DFT results

According to PBEsol on r2SCAN+rVV10 geometries, a free-standing (001) film of 6 cation layers cut from polar orthorhombic (Pca21) ZrO2 (polar axis c, 1×2 cell, with 2 × (OH⁻ added on the positive face and H⁺ added on the negative face), doped with 1 Al for Zr and 1 F for O per 53 Å² cell, dopants in the outermost cation layer at the polarization's positive face) (remark: not checked against measurements) has a solution energy per aluminium atom from corundum and HF, releasing monoclinic ZrO2 and H2O of -1.047 eV per Al.